DFT results

monoclinic HfO2 (space group P21/c), (001) surface, 7.8 Å film by MS2 (remark: doubtful: the cells may differ in a second way, such as a distortion that only some of them made, so their differences needn't come from the stated change) -> ionization potential 7.34 eV
Li2AgCl3 (space group Immm), (010) surface, 13.1 Å film by revPBE -> ionization potential 5.48 eV